Task: estimate the DFT (PBEsol) result for the (110) surface plane of Ge3Sn (C2/m) (11.9 Å thick hydrogen-passivated film).
Answer: slab thickness between the outermost non-H nuclei 12.09 Å and shortest distance between non-H atoms 2.449 Å